## Y2PdAg [P4/mmm]
DFT (r2SCAN) results
remark: doubtful
mean Fermi velocity: 5.200 10⁵ m/s